DFT results

With r2SCAN meta-GGA, we obtain for the (010) surface of Ga5AlN3Sb3 (Cm) (16.7 Å film) an electron affinity of 4.05 eV.
With r2SCAN meta-GGA, we obtain for Ca6 Li2 N3 Na1 Se3 (C2/m, monoclinic) a ΔEf of -1.36 eV atom⁻¹.
With r2SCAN meta-GGA, we obtain for the N4 Sc1 Zr4 (001) surface (I4/m, tetragonal) (9.1 Å film) an average distance from each atom to its closest neighbor of 2.190 Å, a z_max − z_min of the slab's atomic positions of 6.918 Å and a shortest interatomic distance d_min of 2.158 Å.
With HSE06 hybrid DFT, we obtain for Cs_Rb× (next to 4 As, 2 Cs, 4 Cu and 4 Rb) in ordered Cs0.5Rb1.5CuAs (Pm, monoclinic) (32-atom cell, from the pure elements) (remark: doubtful: it includes the strain energy of another functional's geometry) a ΔEf of -0.01 eV.
Calculations on the Mg3 Rh2 Ru1 Sn3 (10-10) surface (P-62m, hexagonal) (6.5 Å film) with DFT (PBEsol) yield a γ_surf of 1.35 J/m2.
Calculations on Ag6 Sb1 Sn1 (P4/mmm, tetragonal) with r2SCAN meta-GGA yield a density of states within about 0.4 eV of the Fermi energy of 0.277 states/eV per atom.
With MS-B86bl, we obtain for Lu_W in Al1 O4 W1 (Cmmm, orthorhombic) (1 in 4) (remark: doubtful: the average over energy may be far from the value at the Fermi level itself, and can even change the other way) a density of states within about 0.4 eV of the Fermi energy of 0.127 states/eV per atom.
With DFT (PBEsol), we obtain for Ti3MoC4 (I4/mmm) a ΔEf of -0.76 eV atom⁻¹.
With DFT-LDA, we obtain for Al_As× (next to 2 Al and 2 Ga) in ordered Ga0.8Al0.2P0.6As0.4 (Cm, monoclinic) (30-atom cell, from the pure elements) (remark: doubtful: it includes the strain energy of another functional's geometry) a ΔEf of 3.11 eV.
Calculations on Ba2 Ir1 O6 (Fm-3m, cubic) with HSE03 yield a density of states within about 0.4 eV of the Fermi energy of 0.566 states/eV per atom.
Calculations on Au13 Cu2 (P-1, triclinic) with DFT (PBEsol) yield a bulk modulus B of 173 GPa.
With HSE06 hybrid DFT, we obtain for the N1 Sc3 Zn1 (110) surface (Cmcm, orthorhombic) (6.3 Å film) a work function of 2.85 eV.